Computed values

crystal; space group; case; functional; remark; result; measured
CH3NC(CH3)NC adsorbate on Rh(111); -; -; r²SCAN+rVV10//rev-vdW-DF2; "the same calculation in rev-vdW-DF2 missed its lab check; the slab's lower magnetic state isn't used"; formation energy (against CH4(g), NH3(g) and H2(g)) 4.37 eV; -
gaseous ZrO2; -; name: zirconium dioxide; ωB97X-D3(BJ); -; zero-point energy 0.135 eV; -
amorphous WO3 surface bearing 4.1 OH groups per square nanometer, a model of the native oxide on W metal; -; "reaction Ru(dmpd)2 → C14H21Ru* + H* (by C-H scission; Ru(dmpd)2 = bis(2,4-dimethylpentadienyl)ruthenium), surface cell area 1.46 nm², p = 10 Pa"; transition-state theory on rev-vdW-DF2//r²SCAN+rVV10; "this method missed its lab check on sticking probabilities; a higher saddle may lie on the way; a structure isn't fully relaxed; an unconfirmed saddle; an upper limit; one patch of a glass that a learned potential made; the product can fall back, so it assumes a further step that takes 1 s; with estimated vibrations"; "log10 of the net rate per site in s⁻¹, ignoring competing reactions (150 °C) -21.2; log10 of the net rate per site in s⁻¹, ignoring competing reactions (250 °C) -19.8; log10 of the net rate per site in s⁻¹, ignoring competing reactions (350 °C) -18.9; log10 of the net rate per site in s⁻¹, ignoring competing reactions (450 °C) -18.2"; -
non-crystalline In–Ga–Zn oxide with [In]:[Ga]:[Zn] = 4:2:3; -; "O atom (neighbours Zn at 2.02 Å (which has 4 O), Zn at 2.04 Å (5 O), In at 2.09 Å (5 O), In at 2.25 Å (6 O); 3.93 Å from the defect) at interstitial H (charge -1; as H on metal; nearest metals In at 1.8 Å, Ga at 2.3 Å, Ga at 2.7 Å, Zn at 2.8 Å and Zn at 3.0 Å)"; LAK ΔSCF on r²SCAN geometries; "not checked against measurements; a learned potential made the glass; usually not the lowest form at this charge; without the cell's charged background, about 0.2 eV higher per unit of positive charge"; core-level O 1s binding-energy shift (relative to its element's mean in the defect-free film) -0.37 eV; -
O-site vacancy in amorphous quaternary In–Ga–Zn–O, In:Ga:Zn = 2:1:2; -; 161-atom supercell, sample 4; r²SCAN; "a learned potential made the glass; not checked against measurements"; "mean energy over all O sites, relative to the most stable form found (charge +2, each only locally relaxed) 1.72 eV; standard deviation of the energy over all O sites (charge +2, each only locally relaxed) 0.75 eV"; -
beta-Si3N4; -; Au_Si defect, defect charge -3, Au in a relaxed off-site position, scattering by free carriers excluded, 1e20 defects per cm³, mean over crystal directions; HSE06 (partly with r²SCAN force constants) + T-matrix and Boltzmann transport; "the same calculation in r2SCAN missed its lab check on dopants that give free carriers; this method makes the pure crystal's conductivity far too high"; lattice thermal conductivity at 300 K (with only the defect's mass change) 66.4 W/(m K); -
Mo(CH3NCH2)(N(CH3)2) adsorbed on Si-terminated Mo5Si3(110); -; -; rev-vdW-DF2; -; "shortest bond from adsorbate Mo to surface Si 2.44 Å; shortest bond from adsorbate Mo to surface Mo 3.04 Å; shortest bond from adsorbate C to surface Mo 2.23 Å; shortest bond from adsorbate N to surface Mo 2.15 Å; longest Mo-N bond length within the adsorbate 2.16 Å; longest C-N bond length within the adsorbate 1.48 Å"; -
anatase TiO2 with 3 Ga for Ti and 3 Ta for Ti in 8 formula units; -; one quasi-random cell, stress-free, space group P1, the ideal anatase cell's axes a ≤ b; PBEsol; "not checked against measurements; includes local shifts around the defects"; "mean polar displacement of Ti along a 0.039 Å; mean polar displacement of Ti along b 0.074 Å; mean polar displacement of Ti along c 0.056 Å; ionic polarization from formal charges 8.7 μC/cm²"; -
CH3CH2CH2CH3(ads) → CH3CH2CH2CH2(ads) + H(ads) on Al3Sc(111) with mixed Al/Sc termination; -; -; rev-vdW-DF2; this method missed its lab check; "activation barrier from the adsorbed reactant 1.27 eV; energy of the transition state relative to the gas-phase reactant 0.84 eV"; -
hydrogen interstitial (H_i) in a-In-Ga-Zn-O with In:Ga:Zn = 2:1:1; -; Fermi energy at E_C, chemical potential set by ½H2; HSE06; "a learned potential made the glass; the activation energy is too high, to judge by measurements"; standard deviation over samples of the lowest formation energy plus long-range migration barrier (charge +1) 0.08 eV; -
CsCl-type RuSi; -; grain-boundary-free, perfectly rough surfaces (p = 0), orientationally averaged; r²SCAN + a Boltzmann size-effect model; "not checked against measurements; its bulk resistivity comes from a calculation that missed its lab check"; "thin-film resistivity at 295 K (5 nm thick) 18.5 μΩ cm; thin-film resistivity at 295 K (10 nm thick) 12.2 μΩ cm; thin-film resistivity at 295 K (20 nm thick) 8.55 μΩ cm; thin-film resistivity at 295 K (50 nm thick) 6.04 μΩ cm"; -
RuAl(110) (clean surface); -; "C atom (bonded to H, 2 C and Ru, and to Ru of the surface; one of 2 alike) of intact adsorbed (benzene)(1,3-cyclohexadiene)ruthenium, adsorption density 1.00 nm⁻²"; r²SCAN ΔSCF on r²SCAN+rVV10 geometries; "not checked against measurements; partly dissociated, with a bond stretched by over 18%; at best metastable, as a reacted form is lower"; "core-level C 1s binding-energy shift (relative to C bonded to H, 2 C and Ru in gaseous Ru(C6H6)(chd), 1.42, 1.43 and 2.13 Å from its heavy neighbours, after adding the adsorbate-free surface's work function) 0.06 eV; initial-state part of the C 1s shift (relative to C bonded to H, 2 C and Ru in gaseous Ru(C6H6)(chd), 1.42, 1.43 and 2.13 Å from its heavy neighbours, after adding the adsorbate-free surface's work function) 2.53 eV; final-state (screening) part of the C 1s shift (relative to C bonded to H, 2 C and Ru in gaseous Ru(C6H6)(chd), 1.42, 1.43 and 2.13 Å from its heavy neighbours, after adding the adsorbate-free surface's work function) -2.47 eV"; -
amorphous form of InGaZnO4; -; "O atom (bonded to 1 In, 1 Ga and 2 Zn; 3.73 Å from the defect) at an O vacancy holding one H (charge +1; as H on metal; the missing O was bonded to 2 In and 1 Zn; nearest metals In at 2.1 Å, In at 2.1 Å, Zn at 2.3 Å, Ga at 2.9 Å and Zn at 3.1 Å)"; r²SCAN; "not checked against measurements; a learned potential made the glass; the structure isn't a minimum in HSE06; without the cell's charged background, about 0.2 eV higher per unit of positive charge; with the core hole its sign may differ"; "initial-state O 1s binding-energy shift (relative to its element's mean in the defect-free film) -0.83 eV; initial-state O 1s binding-energy shift (relative to the same atom without the defect) -0.04 eV"; -
gaseous MoMeCl; -; name: chloro(methyl)molybdenum; PBE0-D3(BJ)//ωB97X-D3(BJ); not checked against measurements; "vertical ionization energy 8.17 eV; adiabatic ionization energy 8.02 eV; vertical electron affinity 0.66 eV; adiabatic electron affinity 1.48 eV; anion vertical detachment energy 2.42 eV"; -
superlattice of alternating rutile TiO2 and GeO2 layers in the (001) orientation; -; space group C2/m, 5 cation layers alternating with 1, stress-free, rutile prototype axes with b ≥ a; PBEsol; the same calculation in PBEsol on the r2SCAN+rVV10 structure missed its lab check; "optical permittivity along a 6.62; optical permittivity along b 6.62; optical permittivity along c 7.95"; -
first intermediate in the aqueous cleavage of the Si-N bond of Si(OSiH3)2(NH2)-NHSiH3 (a cluster model of silicon oxynitride) by HF2⁻; -; "3 further explicit waters, etchant at 1 mol/L, associative path; at this point: adduct"; ωB97M-V/SMD//B3LYP-D4; -; "Si-N Wiberg bond order (bond to the leaving group) 0.77; intrinsic atomic orbital charge on the central Si 1.83 e; intrinsic atomic orbital charge on the leaving N -1.18 e; Si-F Wiberg bond order (new bond) 0.46"; -
Ti; P6_3/mmc; (11-24) slab, stepped surface with (0001) terraces, unreconstructed; PBEsol; not checked against measurements; surface energy 2.28 J/m2; Ti (Im-3m): mean surface energy 1.7 J/m² (high temperature, near melting point)
gaseous AsOF3; -; name: trifluorooxoarsenic; ωB97M-V//ωB97X-D3(BJ); -; "F 2p share of the extra electron's orbital in the relaxed anion 31 %; As 4s share of the extra electron's orbital in the relaxed anion 26 %; O 2p share of the extra electron's orbital in the relaxed anion 20 %; As 4p share of the extra electron's orbital in the relaxed anion 17 %; share of the extra electron's orbital in the relaxed anion that lies outside the free atoms' occupied shells 5 %; root-mean-square radius of the extra electron's orbital in the relaxed anion 1.7 Å"; -
gas-phase reaction NiCl2 + H2 → NiHCl + HCl; -; -; CCSD(T)//PBE0-D3(BJ); "not checked against measurements; the program warned about an electronic state; a large T1 diagnostic"; reaction enthalpy at 298 K 122.6 kJ/mol; -
TiN(100) at zero adsorbate coverage; -; "etch step *NH2 + *NH → *N + NH3(g) (NH3 forming from NH2 and a neighbouring NH; once the site has reacted with 3 HCl), surface area of 1.16 nm² per cell"; r²SCAN+rVV10; the saddle covers only a later part of the step; "N-H distance at the transition state (a bond that the reaction forms) 1.51 Å; N-H distance at the transition state (a bond that the reaction breaks) 1.19 Å; N-Ti distance at the transition state (a bond that the reaction breaks, shorter of two) 2.05 Å; N-Ti distance at the transition state (a bond that the reaction breaks, longer of two) 3.84 Å; lower bound on the transition state's imaginary frequency 888 cm-1"; -
bare Cu(100) substrate; -; ordered monolayer of the sulfonic acid C18H38O3S (R-SO3H → RSO3* + ½ H2, R = octadecyl), grafting density 3.94 molecules/nm², 1 per simulation cell; optB88-vdW on rev-vdW-DF2 geometries; "this kind of calculation missed its lab check; such changes were mostly too negative; noisy by about 0.05 eV"; change in work function on coating 0.21 eV; -
SiO2(0001) (α-quartz) with a surface hydroxyl density of 9.7 nm⁻² in the form of geminal silanols; -; etch step (*O)2Si(OH)2 + HF(g) + H2O(g) → (*O)SiF(OH)2 + *OH + H2O(g) (HF breaking the Si-O back bond, with H2O as the proton's relay), surface area of 1.44 nm² per cell; HSE06-D3(BJ)//r²SCAN+rVV10; "r2SCAN+rVV10 missed its lab check on barriers; a better way to the gas may need less"; overall barrier (largest rise from any state to a later one, desorption included) 1.60 eV; -
disordered RuO2 layer on Ru(0001), with 3.8 OH per nm² (a model of ruthenium's native oxide); -; "MoCl5 adsorbed on a full inhibitor layer of bis(dimethylamino)dimethylsilane (bound by SiMe2(NMe2)2 + H* → SiC4H12N* + C2H7N; 1.9 per nm²), 1.57 nm² cell"; optB88-vdW//r²SCAN+rVV10; "not checked against measurements; its electronic state is in doubt; one patch of a glass that a learned potential made; the adsorbed precursor is ionized, so this holds only at about one per cell"; molecular adsorption energy (negative if bound) -1.05 eV; -
CN adlayer on the Mo/Si-terminated (110) surface of tetragonal MoSi2; -; in-plane cell area 1.25 nm²; optB88-vdW//rev-vdW-DF2; "not checked against measurements; at best metastable in rev-vdW-DF2; a forced packing, past saturation"; mean formation energy per adsorbate (16.8 per nm², against CH4(g), NH3(g) and H2(g)) 4.17 eV; -
bare W(110); -; "surface W atom (bonded to 10 W, and to 2 Si of the adsorbate; 0.1 Å above the adsorbate-free surface's top heavy atom) beside reacted Si2H6 (split into 2 × SiH3 (on W)), coverage 0.88 per nm²"; r²SCAN on r²SCAN+rVV10 geometries; other products may be lower; "Bader charge of W (ground state) 0.17 e; Bader charge of W (with the core hole, counting its charge) -0.51 e"; -
dissociation of adsorbed SiCl into adsorbed Cl and adsorbed Si on the Si-terminated NbSi2(10-12) surface; -; -; rev-vdW-DF2; -; "Si-Cl distance in the transition state (breaking bond) 2.62 Å; magnitude of the transition state's imaginary frequency (rigid slab) 72 cm-1; net Bader charge on the adsorbate in the transition state -0.55 e; zero-point correction to the forward barrier -0.02 eV"; -
gas-phase dissociative ionization e⁻ + CoMe(CO) → CoMe + CO⁺ + 2 e⁻; -; -; CCSD(T)//ωB97X-D3(BJ); "not checked against measurements; spin-contaminated"; thermochemical threshold energy at 0 K 15.58 eV; -
a-InZnO (In:Zn = 1:2); -; "In atom (neighbours O at 2.07, 2.12, 2.16, 2.27 and 2.30 Å; H at 2.06 Å; nearest metal Zn at 3.00 Å; 2.06 Å from the defect) at interstitial H (charge 0; as H on metal; nearest metals Zn at 1.7 Å, In at 2.1 Å, In at 2.5 Å, Zn at 2.9 Å and Zn at 3.0 Å)"; LAK on r²SCAN geometries; "a learned potential made the glass; the structure isn't a minimum in HSE06; the isotropic part lacks core polarization; this form is never the stable one in HSE06"; "isotropic ¹¹⁵In hyperfine coupling -124 MHz; principal ¹¹⁵In hyperfine value (smallest in size) -106 MHz; principal ¹¹⁵In hyperfine value (middle in size) -133 MHz; principal ¹¹⁵In hyperfine value (largest in size) -134 MHz"; -
a-Al2O3 with OH coverage of 7.2 nm⁻²; -; "surface O atom (bonded to H and 2 Al; donating an H bond to O; 2.5 Å below the adsorbate-free surface's top heavy atom) beside intact adsorbed BH3, adsorption density 0.90 nm⁻²"; PBEsol ΔSCF on r²SCAN+rVV10 geometries; "its lab check passed, but had no case like this; one small patch, and a learned potential made the glass; the surface is metastable, as it has a lower form; a bond of the surface opens"; "core-level O 1s binding energy (from the vacuum level of the adsorbate-free surface, calibrated to one measured line) 537.97 eV; core-level O 1s binding-energy shift (relative to the substrate's own line) 1.93 eV"; -
amorphous form of Ga2O3; -; "O atom (bonded to 3 Ga; to 4 Ga without the defect; 1.72 Å from the defect) at an O vacancy (charge +2; the missing O was bonded to 3 Ga; nearest metals Ga at 2.1 Å, Ga at 2.1 Å, Ga at 2.3 Å, Ga at 2.7 Å and Ga at 3.1 Å)"; LAK on r²SCAN geometries; "such values missed their lab check; a learned potential made the glass"; quadrupole coupling C_Q of ¹⁷O 5.07 MHz; -
Ge4Se3S; P-1; La_Ge defect, ordered alloy, 2i site coordinated by 1 S and 2 Se, mean distance 2.53 Å; r²SCAN+rVV10; -; "distance from the La atom to its nearest neighbour, S (charge +1) 2.94 Å; displacement of the La atom from the lattice site (charge +1) 0.66 Å"; -
3L WS2 (AbA-BcB-CaC); -; stacking listed bottom to top, anions in uppercase; LDA; not checked against measurements; "mean electrostatic potential at layer 2's atoms minus layer 1's (from the bottom) -66.6 mV; mean electrostatic potential at layer 3's atoms minus layer 2's (from the bottom) -90.9 mV"; -